First-principles data

At the r2SCAN+rVV10 level, polar orthorhombic (Pca21) Hf0.5Zr0.5O2 with Al on 6.25% of the cation sites and compensating vacancies on 1.56% of the O sites ((001) film at -1% biaxial strain, one quasi-random Hf15Zr15Al2O63 cell, uniform polarization reversal with the polar and spacer layers swapping roles) shows a volume per cation at the transition state of 32.75 Å³ and a computed band gap (at the transition state) of 4.1 eV. According to r2SCAN-D4//ωB97X-D3(BJ), the gas-phase dissociative electron attachment e⁻ + TaO(OMe)3 → TaO(OMe)2 + OCH3⁻ (remark: not checked against measurements) has a thermodynamic threshold energy at 0 K of 3.42 eV. At the r2SCAN+rVV10 level, the reaction Si-F + HF → Si-F + HF of one molecule with one Si-F bond in amorphous silicon oxyfluoride (SiOF) whose F atomic fraction is 7% (represented by Si36F8O68) (at one 1.58 Å bond picked for a low transition state, with the attacked Si bonded to F at 1.58, O at 1.60, O at 1.61 and O at 1.61 Å, and the leaving F to Si at 1.58 Å, the 2nd of 2 such, with the molecule beside it, before it reacts) (remark: the glass is a bond-switching model) shows an interatomic distance from the attacked Si center to the leaving-group F of 1.58 Å, a distance from the molecule-derived F to the attacked Si site of 4.09 Å, a F(molecule)–H(transferred) distance of 0.94 Å and a distance d(F–H) between the leaving and transferred atoms of 3.58 Å. At the r2SCAN+rVV10 level, the ligand transfer F* + TiCl4 → Cl* + TiFCl3, which hands Cl to a top Al atom (originally bonded to 5 F) on α-AlF3(01-12) at its fivefold site (1.92 nm² cell) (remark: this method missed its lab check on barriers; a higher saddle may lie on the way; a lower path may exist; the ligand ends on another atom; the saddle may be that of another motion) shows an overall barrier height with desorption, max(Ej − Ei) for state j after state i of 1.76 eV. According to ωB97M-V//ωB97X-D3(BJ), the gas-phase reaction IrOI⁻ → IrO⁻ + I (remark: not checked against measurements; a ground state's spin is unsure) has an energy change on dissociation at 0 K of 3.52 eV. At the HSE06 hybrid DFT level, an O vacancy near the interface of amorphous HfO2 on amorphous InGa3Zn2O8 (6.3 Å into the amorphous InGa3Zn2O8 from interface 2, at a site bonded to 3 Ga + 1 Zn) (remark: one site in one model; the glass itself may hold the carrier; a nearby site is lower; a lower state of another sort isn't counted; a lower structure may be missing; this method missed its lab check) shows a (+2/0) charge transition level above the a-InGa3Zn2O8 VBM of 2.30 eV, a (+2/0) charge transition level below the CBM of amorphous InGa3Zn2O8 of 0.56 eV, a (+2/0) charge transition level above the a-HfO2 VBM of 2.05 eV and a (+2/0) charge transition level below the CBM of amorphous HfO2 of 3.51 eV. At the optB88-vdW on rev-vdW-DF2 geometries level, an ordered monolayer of the carboxylic acid C12H24O3 (R-COOH → RCOO* + H*, R = 11-hydroxyundecyl, H* on a surface anion) on pristine Cu2O(111) (remark: not checked against measurements; a non-stoichiometric surface may be more stable; a small difference, which magnifies errors; at one density or more, not every molecule is bonded to the surface; at one density or more, protons moved, so the layer isn't quite the equation's product; at one density or more, includes a rearrangement of the surface) shows an incremental reaction energy per added molecule (3.23 → 4.84 nm⁻², negative if exothermic) of -2.5 eV. According to ωB97M-V//r2SCAN+rVV10, the etch step (*O)3SiF + CF3(g) → (*O)2SiF• + *OCF3 (CF3• breaking the Si-O back bond, from the O side) on α-cristobalite SiO2(101) with 4.9 F atoms per nm² (1.63 nm² surface cell) (remark: r2SCAN+rVV10 missed its lab check on barriers; other bonds change too; semilocal DFT tends to lower or remove radicals' barriers) has a reverse activation energy of 2.53 eV. According to r2SCAN-D4//PBE0-D3(BJ), the gas-phase reaction Al(CH2CHCH2)I2 → AlI2 + CH2CHCH2 (remark: not checked against measurements) has a ΔrH(298 K) of 233.8 kJ/mol. At the PBEsol on HSE06 geometries level, the point defect Ni_Si in 4H-SiC (4H polytype, charge -1, spin 3/2, on the hexagonal site of Si, about C3v symmetry, nucleus: Ni with 4 C at 1.97 to 1.99 Å, part of the defect and with the most spin) (remark: transition-metal guests' couplings missed their lab check; much of the isotropic part may be the PAW potential's error; the orbital term is left out, and may be large) shows a ⁶¹Ni isotropic hyperfine coupling constant a_iso of 20.3 MHz. According to rev-vdW-DF2//r2SCAN+rVV10, the reaction HfCl4 → HfCl3* + Cl* (dissociative adsorption) on clean (111) surface of Rh (0.99 nm² surface cell) (remark: r2SCAN+rVV10 missed its lab check on barriers; its electronic state is in doubt; r2SCAN+rVV10's magnetism here may be an artefact) has an activation energy from the adsorbed state of 0.15 eV, a ΔETS with reactants at infinite separation as reference of -1.98 eV and a reverse activation energy of 0.01 eV. According to DFT-LDA, polar Pca2₁ orthorhombic HfO2 ((011) film with εxx = εyy = -1% in the film plane, monodomain, index 1 for the long axis, index 3 for the polarization direction relative to fluorite) (remark: not checked against measurements) has a stiffness matrix element C44 of 97 GPa, a stiffness matrix element C55 of 107 GPa and a stiffness matrix element C66 of 151 GPa. According to ωB97M-V//ωB97X-D3(BJ), gaseous GaF3(NCMe) (name: (acetonitrile)trifluorogallium) (remark: not checked against measurements; probably too low, as the hole spreads too widely) has an ionization energy without geometry relaxation of 13.02 eV. According to transition-state theory on PBE0-D3(BJ), the gas-phase reaction AsH2(NH2) → AsH + NH3 (remark: not checked against measurements; the products need a change of spin) has a log10[k∞(200 °C)/s⁻¹] of -7.9, a log10[k∞(300 °C)/s⁻¹] of -4.2 and a log10[k∞(400 °C)/s⁻¹] of -1.5. According to DFT (PBEsol), Mg and Si co-doped wurtzite AlN (8.33% and 8.33% of cation sites, respectively) ((0001) film, -1% epitaxial strain, one Al40Mg4Si4N48 SQS supercell) (remark: the same calculation in r2SCAN+rVV10 missed its lab check) has a kt2 (electromechanical coupling) of 5.7 %. According to ωB97M-V//ωB97X-D3(BJ), the gas-phase dissociation SiF(OSiH3)⁺ → SiF⁺ + SiH3O (remark: not checked against measurements) has an energy change on dissociation at 0 K of 3.33 eV. At the r2SCAN meta-GGA level, 3C-SiC (space group F-43m) doped with 3.0×10²¹ cm⁻³ Te occupying 6.25% of the Si sites (neutral dopants in a periodic supercell, undoped r2SCAN lattice parameters, without SOC) (remark: not checked against measurements) shows a Fermi energy referenced to the CBM (RBA, dopant-free host, same electron density) of 1.404 eV and a rigid-band density of states at the Fermi level of the undoped host at the same electron concentration of 8.1e+21 per eV per cm³. According to RPBE//r2SCAN+rVV10, the etch reaction Cu(s) + 2 HCl(g) + PMe3(g) → CuCl2(PMe3)(g) + H2(g) of bulk Cu (Fm-3m) (remark: only r2SCAN+rVV10 has a lab check's verdict) has a total reaction energy per atom removed of -0.36 eV. At the HSE06-D3//r2SCAN+rVV10 level, W(CO)6/Si(100)-(2×1) with NH2 and H on opposite ends of each dimer and every NH2 on the same side of the row (molecularly adsorbed at 0.85 per nm²) (remark: not checked against measurements) shows an E_slab+ads − E_slab − E_ads,free of -0.56 eV. At the r2SCAN + a Boltzmann size-effect model level, FeB-type HfSi ((111) single crystal, in-plane transport perpendicular to [01-1], fully diffuse surface scattering (p = 0)) (remark: not checked against measurements; its bulk resistivity comes from a calculation that missed its lab check) shows a line resistivity at 295 K (5 nm CD, aspect ratio 1) of 81.6 micro-ohm cm, a line resistivity at 295 K (10 nm CD, aspect ratio 1) of 49.8 micro-ohm cm and a line resistivity at 295 K (20 nm CD, aspect ratio 1) of 33.6 micro-ohm cm. At the detailed balance with unit sticking on RPBE//rev-vdW-DF2 level, CH2CO adsorbed on Pt(111) (remark: the same calculation in rev-vdW-DF2 missed its lab check on binding energies) shows a base-10 logarithm of the desorption rate constant in s⁻¹ at 200 °C of 6.6, a base-10 logarithm of the desorption rate constant in s⁻¹ at 300 °C of 8.4 and a base-10 logarithm of the desorption rate constant in s⁻¹ at 400 °C of 9.7. At the a collision-limit estimate on ωB97M(2)//PBE0-D3(BJ) level, the gas-phase reaction Ga(hfac)3 → Ga(hfac)2 + hfac (hfac: hexafluoroacetylacetonato) (remark: not checked against measurements) shows a log10 of the upper-bound first-order rate constant (s⁻¹) in the high-pressure limit at 200 °C of -23.2, a log10 of the upper-bound first-order rate constant (s⁻¹) in the high-pressure limit at 300 °C of -15.4 and a log10 of the upper-bound first-order rate constant (s⁻¹) in the high-pressure limit at 400 °C of -9.8. According to HSE06 on r2SCAN+rVV10 geometries, polar orthorhombic (Pca21) Hf0.5Zr0.5O2 with Lu on 3.12% of the cation sites and Ta on 3.12% of the cation sites (stress-free, one quasi-random Hf15Zr15LuTaO64 cell, uniform polarization reversal with oxygen crossing the cation planes, through Pbcm) (remark: not checked against measurements) has a ferroelectric switching barrier of 181.1 meV per formula unit. According to harmonic transition-state theory on optB88-vdW//rev-vdW-DF2, the reaction NH3* → NH2* + H* on Mo(110) precovered with 1.1 PhEt per nm² (1.75 nm² cell, PhEt: ethylbenzene) (remark: the same calculation in rev-vdW-DF2 missed its lab check on clean surfaces' barriers; any barrier to entering the layer is left out) has a log10 γ (reaction probability per gas-phase collision with the surface, no blocking by the layer, 300 °C) of -0.6. According to optB88-vdW//rev-vdW-DF2, the reaction RhI2* → RhI* + I* on Al/Rh-terminated RhAl(110) (remark: the same calculation in rev-vdW-DF2 missed its lab check) has a forward activation barrier from the adsorbed reactant of 0.49 eV. At the r2SCAN meta-GGA level, the point defect Mg_Al in CsCl-type RuAl (remark: not checked against measurements) shows a diagonal component of the isotropic elastic dipole tensor, P11 = P22 = P33 (positive for lattice expansion) of 4.0 eV. At the RPBE//rev-vdW-DF2 level, RuH2(PF3)2* → RuH(PF3)2* + H* on Ru(0001) (remark: this method puts whole depositions too far uphill; a ligand is bound by another atom than usual; a bond is so stretched that an adsorbate may be little more than its pieces) shows a ΔrE for separately adsorbed species of -0.06 eV. According to DD-r2SCAN, the point defect H_i in m-ZrO2 (total magnetic moment 0 μB for q = +1 and 1 μB for q = 0) (remark: one charge is never the lowest (negative U); such values missed their lab check) has an E_rel (q = +1, from the q = 0 geometry) of 0.94 eV, a Huang–Rhys S of the final charge state +1 after a vertical transition at the geometry of charge state 0 of 19, a ħΩ (charge +1, +1/0 configuration coordinate) of 43 meV and a ħΩ (charge 0, +1/0 configuration coordinate) of 39 meV. According to transition-state theory on rev-vdW-DF2//r2SCAN+rVV10, the reaction Ru(acac)3 → Ru(acac)2* + acac* (Ru(acac)3 = tris(acetylacetonato)ruthenium) on amorphous TiO2 with 4.1 OH per 100 Å² of surface (supercell area 1.46 nm², p_gas = 10 Pa) (remark: this method missed its lab check on sticking probabilities; a lower, reacted state exists; one patch of a glass that a learned potential made; with estimated vibrations) has a log10(k/s⁻¹) from the adsorbed state at 250 °C of -1.7. According to scalar-relativistic ωB97M-V, the Co–Ge pair (neutral atoms, isolated) (classical trajectories on the repulsive branch of the lowest potential curve found, at the stated c.m. energy) (remark: not checked against measurements) has a momentum-transport cross section for collisions at 100 eV of 3.58 Å², a momentum-transport cross section for collisions at 300 eV of 2.26 Å², a momentum-transport cross section for collisions at 1000 eV of 1.19 Å² and a momentum-transport cross section for collisions at 3000 eV of 0.604 Å². At the ωB97X-D3(BJ) level, gaseous Pt(OAc)2⁻ (doublet, anion of: bis(acetato)platinum) shows a ZPVE of 2.768 eV. According to TASK on r2SCAN+rVV10 geometries, a short-circuited thin-film capacitor of (001)-oriented P4mm BaTiO3 contacted by the RuO2 planes of two SrRuO3(001) electrodes (tFE = 25 cation layers, BaO-terminated, cubic perovskite SrRuO3 strained to the FE lattice, sharp interfaces, single domain) (remark: not checked against measurements; sensitive to spin; a band edge is near the Fermi level in r2SCAN+rVV10, so carriers may spill into the film) has an Ez in the film (+z along the out-of-plane polarization) of -2.1 MV/cm.